DFT results

TlTaO3 (Fd-3m) / r2SCAN meta-GGA / total magnetic moment per atom 0.00 μ_B/atom
Ca1 In3 N4 (P-43m) / r2SCAN+rVV10 (remark: the magnetic order is undecided) / total magnetic moment per atom 0.12 μ_B/atom
O11 Si4 Te1 (R-3c) / r2SCAN meta-GGA / total magnetic moment per atom 0.00 μ_B/atom
Ca2 Cs1 (P6_3/mmc) / r2SCAN meta-GGA (remark: the magnetic order is undecided) / total magnetic moment per atom 0.00 μ_B/atom